Computed values

CH3C(CH2)C(CH3)CH2O_ads on ruthenium (10-15); rev-vdW-DF2; shortest adsorbate-to-substrate C–Ru bond distance: 2.13 Å; shortest adsorbate-to-substrate O–Ru bond distance: 1.91 Å; r_max(C–C), adsorbate-internal bonds: 1.53 Å; C–O bond length in the adsorbate: 1.43 Å